DFT results

formula, space group, case, functional, remark, result
4H-SiC, P63mc, "Ti_C defect, substitutional site 2b, coordination number 4 with Si ligands, mean bond length at the site 1.88 Å", DD-RSH-CAM, this method missed its lab check, highest stable charge 3 e; lowest stable charge -1 e
baddeleyite-type HfO2, -, "As_O defect, O site type: 3 × Hf at mean 2.08 Å, spin polarization 1 μB at q = 0 and 0 μB at q = -1", r2SCAN, one charge is never the lowest (negative U), mass-weighted displacement ΔQ between the charge states (0/-1) 2.33 amu^½ Å; largest displacement of an atom between the charge states (0/-1) 0.14 Å
CHCHO* dissociation into HCO* and CH* on Ru(0001), -, -, non-spin-polarized r2SCAN+rVV10//rev-vdW-DF2 in VASP, the same calculation in rev-vdW-DF2 missed its lab check; these minima needn't be the lowest, forward barrier from the local minimum just before the transition state 0.392 eV; reverse barrier from the local minimum just after the transition state 0.667 eV
bare Mo(110), -, "reaction MoCl5 → MoCl4* + Cl* at a full inhibitor layer of 1,2,4-triazole (bound by triazole → C2H3N3*; 2.6 per nm²), less one molecule per cell,, 1.54 nm² cell, gas at 10 Pa", transition-state theory on r2SCAN+rVV10, not checked against measurements; an upper limit; with estimated vibrations, log10 of the reaction probability per collision (400 °C) 0.0
bare C54-TiSi2(001) slab, -, "reaction [C4H9S]* + Ru(tmm)(CO)3 → [C4H9S]Ru(tmm)(CO)2* + CO (Ru(tmm)(CO)3 = tricarbonyl(trimethylenemethane)ruthenium) at a full inhibitor layer of butanethiol (bound by BuSH → C4H9S* + H*; 5.1 per nm²), less one molecule per cell,, 1.57 nm² supercell", optB88-vdW//r2SCAN+rVV10, not checked against measurements; a higher saddle may lie on the way; an unconfirmed saddle; the slab has a lower form, transition-state energy (relative to the separated reactants) 1.09 eV; activation barrier (from the adsorbed state) 1.69 eV
bilayer α-In2Se3 (tetrahedral sides facing away from each other) sliding from AbBcA BaCcB to AbBcA CbAaC stacking, -, "compressive normal stress of 0.5 GPa across the layers, letters run bottom to top, capital letters denote anions", rev-vdW-DF2, "not checked against measurements; a layer's own planes slip at some shifts, so it may keep its form only by symmetry; sensitive to the choice of valence shells", energy of a shear domain wall (Frenkel-Kontorova model) 0.756 eV/nm; energy of a tensile domain wall (Frenkel-Kontorova model) 1.365 eV/nm; width of a tensile domain wall (Frenkel-Kontorova model) 5.18 nm
the aqueous cleavage of the Si-N bond of Si(OH)2-NH in the ring Si(OH)2NH(SiH2NH)2 (a cluster model of silicon nitride) by H3PO4, -, "3 further explicit waters, etchant at 1 mol/L, associative path", PBE0-D3(BJ)/SMD//B3LYP-D4, this method missed its lab check; the change with temperature is unreliable; ωB97M-V's Si-N barriers are far below those from measured etch rates, "log10 of the Eyring rate per bond in s⁻¹ (80 °C, 1 mol/L of etchant) 7.0; log10 of the Eyring rate per bond in s⁻¹ (160 °C, 1 mol/L of etchant) 6.0"
"amorphous WO3 with an OH density of 4.1 nm⁻², as a model of native W oxide", -, "reaction O-[C3H9Si]* + MoCl5 → O-MoCl4* + [C3H9Si]Cl at a full inhibitor layer of (dimethylamino)trimethylsilane (bound by SiMe3(NMe2) + H* → SiC3H9* + C2H7N; 2.7 per nm²), less one molecule per cell,, 1.46 nm² supercell", HSE06-D3(BJ)//r2SCAN+rVV10, not checked against measurements; one patch of a glass that a learned potential made, reaction energy (from the separated reactants to the adsorbed products) 0.21 eV
an isolated pair of neutral P and Hf atoms, -, "lowest electronic state found, spin-unrestricted", scalar-relativistic Hartree-Fock, unlike r2SCAN's, net number of unpaired spins (0.25 Å apart) 3; net number of unpaired spins (0.9 Å apart) 3; net number of unpaired spins (1.3 Å apart) 3; net number of unpaired spins (1.4 Å apart) 3
amorphous indium gallium zinc oxide with an atomic ratio of In:Ga:Zn = 2:1:1, -, "Ga atom (bonded to 4 O; 2.51 Å from the defect) at interstitial H (charge +1; as a hydroxyl; nearest metals Ga at 2.5 Å, In at 2.6 Å, In at 2.6 Å, Zn at 2.8 Å and In at 2.9 Å)", LAK on r2SCAN geometries, "such values missed their lab check; a learned potential made the glass; the sign means little, as η is near 1", quadrupole coupling C_Q of ⁷¹Ga -18.3 MHz
first intermediate in the aqueous cleavage of the Ge-O bond of Ge(OH)3-OSiH3 (a cluster model of SiGe's oxide) by HCl, -, "3 further explicit waters, etchant at 1 mol/L, its parts already together, associative path; at this point: adduct", B3LYP-D4/C-PCM, -, Ge-O distance (bond to the leaving group) 1.858 Å; Ge-Cl distance (new bond) 2.479 Å; angle between the new bond and the bond to the leaving group 180 degrees
CeCl2(H2O)6²⁺ (aq), -, "SAP geometry, singlet spin state", B3LYP-D4/C-PCM with no outer waters, -, O-H bond length of the most positive H 0.971 Å; zero-point energy 386.1 kJ/mol; coordination number of Ce 8
amorphous InZnO_x (In/Zn = 1/2), -, "Zn atom (neighbours O at 1.90, 1.91, 1.99 and 2.06 Å; nearest metal Zn at 2.87 Å; 4.37 Å from the defect) at an O vacancy (charge +1; the missing O was bonded to 1 In and 2 Zn; nearest metals Zn at 1.9 Å, In at 2.0 Å, Zn at 2.9 Å, Zn at 3.3 Å and Zn at 3.4 Å)", HSE06 on r2SCAN geometries, not checked against measurements; a learned potential made the glass; it may ionize in a larger cell; the isotropic part lacks core polarization; this form is never the stable one in HSE06, isotropic ⁶⁷Zn hyperfine coupling 13.3 MHz; principal ⁶⁷Zn hyperfine value (smallest in size) 12.3 MHz; principal ⁶⁷Zn hyperfine value (middle in size) 12.5 MHz; principal ⁶⁷Zn hyperfine value (largest in size) 15.2 MHz
"bare Ge(111), with adatoms and rest atoms (2×2)", -, surface Ge atom (bonded to 3 Ge; 0.7 Å below the surface's top heavy atom; one of 3 alike), r2SCAN ΔSCF on r2SCAN+rVV10 geometries, the real surface's full reconstruction is left out; a 3p hole stands in for the 3d one, "core-level Ge 3d5/2 binding energy (from the vacuum level, calibrated to one measured line) 33.04 eV; core-level Ge 3d5/2 binding-energy shift (relative to the substrate's own line) -0.78 eV; initial-state part of the Ge 3d5/2 shift (relative to the substrate's own line) -0.87 eV; final-state (screening) part of the Ge 3d5/2 shift (relative to the substrate's own line) 0.09 eV"
ligand-exchange pathway from MoF6 + AlCl3 to MoClF5 + AlCl2F in the gas phase, -, -, ωB97X-D3(BJ), -, reaction entropy at 298 K and 1 bar 22.8 J/(mol K); zero-point contribution to the reaction enthalpy -0.4 kJ/mol
(0001) surface of β-Si3N4 with 6.0 NH2 nm⁻² and 6.0 NH nm⁻², -, "etch step (*N)2(*NH)Si(OH) + HCOOH(g) → (*N)2Si(OCHO)(OH)···*NH2 (HCOOH adding across the Si-N back bond (to *NH)), 1.50 nm² surface cell", r2SCAN+rVV10, not checked against measurements, adsorption energy before reaction (negative if bound) -0.77 eV
rutile TiO2 with 2 Al for Ti and 2 Sb for Ti in 8 formula units, -, "lowest arrangement found, stress-free, space group Cmmm, the ideal rutile cell's axes a ≤ b, single domain at 0 K and fixed strain", LDA, the same calculation in r2SCAN+rVV10 missed its lab check; undoped rutile TiO2 comes out much too soft, lowest principal static permittivity 17.8; middle principal static permittivity 27.7; highest principal static permittivity 69.9
1L-GeSe in the SnS-type phase, -, "under -1% biaxial strain, relaxed from a polar initial structure", PBEsol with spin-orbit coupling, not checked against measurements, valence band maximum relative to the vacuum above (at 0.80 of the way from Γ to X) -4.131 eV; conduction band minimum relative to the vacuum above (at 0.81 of the way from Γ to Y) -3.468 eV
an O vacancy in a stack of amorphous Al2O3 between TaN(001) electrodes with 4.8 more O per nm², -, "2.0 Å from the electrode's outer plane at interface 2, at a site bonded to 1 Al + 1 Ta, 8.0×10¹³ per cm²", LAK, one site in one model; only metastable here, number of Bader electrons that the electrode gains from the defect 0.66
OH-terminated amorphous SiO2 (4.1 OH nm⁻²), -, "(cyclopentadienyl)tris(dimethylamido)hafnium adsorbed on a full inhibitor layer of butylphosphonic acid (bound by BuPO3H2 + OH* → PC4H10O3* + H2O; 3.4 per nm²), 1.45 nm² supercell", ωB97M-V//r2SCAN+rVV10, not checked against measurements; one patch of a glass that a learned potential made; the slab has a lower form, molecular adsorption energy (negative if bound) -0.94 eV
first transition state in the aqueous cleavage of the Ga-N bond of Ga(OH)2(H2O)-NHGa(OH)2(H2O) (a cluster model of GaN) by H2O2 (keeping its O-O bond), -, "3 further explicit waters, etchant at 1 mol/L, a path on which the metal first binds the new group; at this point: Ga-O forms and H transfer", B3LYP-D4/C-PCM, -, Ga-N distance (bond to the leaving group) 1.994 Å; magnitude of the imaginary frequency 559 cm-1; Ga-O distance (forming bond) 2.162 Å; angle between the forming bond and the bond to the leaving group 85 degrees
gaseous TaCl5(NCMe), -, name: (acetonitrile)pentachlorotantalum, PBE0-D3(BJ)//ωB97X-D3(BJ), not checked against measurements, vertical ionization energy 9.82 eV; adiabatic ionization energy 9.22 eV; vertical electron affinity 1.77 eV; adiabatic electron affinity 2.07 eV; anion vertical detachment energy 2.36 eV
"EtSH adsorbed on fluorinated rutile TiO2(110), with 5.2 terminal F and 5.2 bridging F per nm²", -, molecularly adsorbed at 0.87 per nm², rev-vdW-DF2//r2SCAN+rVV10, "not checked against measurements; depends on the slab's thickness; the surface is metastable, as it has a lower form", adsorption energy (negative if bound) -0.38 eV
amorphous indium gallium zinc oxide with an atomic ratio of In:Ga:Zn = 1:2:1, -, "O atom (bonded to 3 Ga at 1.80 to 1.91 Å), pristine, quenched model 1", r2SCAN, such values missed their lab check; a learned potential made the glass, quadrupole coupling C_Q of ¹⁷O 5.29 MHz; field-gradient asymmetry η 0.33
"mono-H-terminated Si(111), one H per top-layer Si", -, "etch step (*Si)3SiCl + Cl2(g) → (*Si)2SiCl2 + *SiCl (Cl2 breaking the Si-Si back bond), 1.15 nm² surface cell", rev-vdW-DF2//r2SCAN+rVV10, not checked against measurements, adsorption energy before reaction (negative if bound) -0.25 eV
amorphous indium gallium zinc oxide with an atomic ratio of In:Ga:Zn = 3:1:2, -, "Zn atom (bonded to 4 O at 1.87 to 2.04 Å), pristine, quenched model 5", r2SCAN, such values missed their lab check; a learned potential made the glass, quadrupole coupling C_Q of ⁶⁷Zn 24.0 MHz; field-gradient asymmetry η 0.62
RhAl, Pm-3m, "free-standing 0.84 nm thick (110) film, 4 atomic layers, 300 K, current along [1-10]", PBEsol + non-self-consistent spin-orbit coupling on rescaled r2SCAN geometries, not checked against measurements, ballistic conductance per width (Fermi level shifted by -0.2 eV) 4.80 G₀/nm; ballistic conductance per width (Fermi level shifted by -0.1 eV) 4.54 G₀/nm; ballistic conductance per width (Fermi level shifted by +0.1 eV) 4.41 G₀/nm; ballistic conductance per width (Fermi level shifted by +0.2 eV) 5.23 G₀/nm
HF adsorbed on the (111) facet of NiSi2 with Si as the terminating layer, -, -, optB88-vdW//rev-vdW-DF2, the same calculation in rev-vdW-DF2 missed its lab check, adsorption energy (negative if bound) -0.21 eV
reaction in which water breaks the Ge-Cl bond of aqueous Ge(OH)3-Cl, -, "model with 3 extra explicit waters, reacting associatively in pure water", r2SCAN-D4/SMD//B3LYP-D4, this method missed its lab check; the change with temperature is unreliable, "log10 of the Eyring rate per bond in s⁻¹ (80 °C, in pure water) 8.7; log10 of the Eyring rate per bond in s⁻¹ (160 °C, in pure water) 7.7"
"AlN(10-10), outermost Al atoms each bonded to one NH2, outermost N atoms each bonded to one H", -, "reaction N-H* + TiCl4 → N-TiCl3* + HCl (first ligand exchange), 0.93 nm² surface cell", RPBE//r2SCAN+rVV10, r2SCAN+rVV10 missed its lab check on barriers; other bonds change too, "activation barrier (from the adsorbed state) 0.54 eV; transition-state energy (relative to the separated reactants) 0.57 eV; reverse barrier (from the adsorbed products) 0.87 eV; overall barrier (largest rise from any state to a later one, desorption included) 0.77 eV"
gaseous Ge(SiCl3)Cl3⁺, -, "doublet, cation of: trichloro(trichlorosilyl)germane", ωB97X-D3(BJ), -, zero-point energy 0.299 eV; lowest harmonic wavenumber 31 cm-1; highest harmonic wavenumber 706 cm-1
vapor-phase elimination of atomic F from IrF3Cl to give IrF2Cl, -, -, r2SCAN-D4//ωB97X-D3(BJ), not checked against measurements, bond dissociation energy at 0 K 3.95 eV